Calculated properties

Co2Pd2Si [Cmmm] was studied in PET-OMat-S (machine-learned potential), where its bulk modulus equals 155 GPa.
Within LDA, CdClI [P21/m] is found to have a bulk modulus of 20 GPa.